DFT results

According to r²SCAN, Ba2 Mg14 Ru3 [R3̄m, #166] has a net magnetic moment of 0.20 μB per atom.
According to r²SCAN, H2 O6 Os1 Sr1 [P1, #1] has a net magnetic moment of 0.00 μB per atom.
At the r²SCAN level, Al3 B2 Ru4 [P4/mmm, #123] shows a net magnetic moment of 0.00 μB per atom.
At the r²SCAN level, Na2 Se3 Sn1 [C2/m, #12] shows a net magnetic moment of 0.00 μB per atom.
At the HSE level, Ba1 F9 Li1 Mg1 Pb2 [I4mm, #107] shows a net magnetic moment of 0.00 μB per atom.
According to HSE, Nb1 O6 Te1 Tl1 [Ima2, #46] has a net magnetic moment of 0.00 μB per atom.
According to r²SCAN, Ac3 Bi2 Sb1 [I4/mmm, #139] has a net magnetic moment of 0.00 μB per atom.
At the r²SCAN level, Bi4 Pd1 Rh1 [P4/mmm, #123] shows a net magnetic moment of 0.00 μB per atom.
At the r2SCAN+U+rVV10 level, Ni1 O6 Re1 Sr2 [I4/m, #87] (remark: the magnetic order is undecided) shows a net magnetic moment of 0.30 μB per atom.
At the r²SCAN level, Be1 Ni1 Si1 [F4̄3m, #216] shows a net magnetic moment of 0.00 μB per atom.
According to GGA-PBE, Ta2VSiC [Cmcm] has a net magnetic moment of 0.00 μB per atom.
At the r²SCAN level, Al1 Cu1 Ni3 Si3 [Pmm2, #25] shows a net magnetic moment of 0.00 μB per atom.
According to r²SCAN, Ag2 In1 La1 [Fm3̄m, #225] has a net magnetic moment of 0.00 μB per atom.
According to r²SCAN, Mn2 Si2 Th1 [I4/mmm, #139] has a net magnetic moment of 0.00 μB per atom.
According to r2SCAN+D4, Br1 F2 Sb1 [C2, #5] has a net magnetic moment of 0.00 μB per atom.
At the r²SCAN level, Cd1 Sn1 Sr2 [Fm3̄m, #225] shows a net magnetic moment of 0.00 μB per atom.